Computed values

Compound & Space group & System & Functional & Density of states within about 0.2 eV of the Fermi level [states/eV per atom] \\
\hline
MoNi3 & Pmmn & (001) surface, 8.8 Å film & PBEsol & 0.810 \\
Nb$_2$Ru & P$\bar{3}$m1 & (10$\bar{1}$0) slab, 15.6-Å-thick slab & MS1 & 0.661 \\